{"formula": "ScInSi2O7", "sg": "C2, #5", "xc": "DFT-PBEsol", "mixing energy relative to In2Si2O7 and Sc2Si2O7 in the C2/m structure [meV per atom]": 3.454}